DFT results

crystal; case; functional; remark; nuclear quadrupole coupling constant C_Q of ¹⁷O [MHz]; quadrupole asymmetry parameter η
underdense amorphous InGaZnO4 of density 5.24 g/cm³; O atom (bonded to 1 In and 2 Ga at 1.87 to 2.09 Å), quenched, defect-free, sample ID 3; r²SCAN; "such values missed their lab check; a learned potential made the glass"; 4.74; 0.47